formula  symmetry  method  result
Ca2Rh2Zn15  R-3m  r²SCAN  interband imaginary permittivity ε″ at 0.5 eV 127; interband imaginary permittivity ε″ at 0.75 eV 93; interband imaginary permittivity ε″ at 1 eV 61; interband imaginary permittivity ε″ at 1.25 eV 42; interband imaginary permittivity ε″ at 1.5 eV 29; interband imaginary permittivity ε″ at 2 eV 19
Y2Co2Ge2C  C2/m, No. 12  r²SCAN  D(EF) 0.48 per eV per atom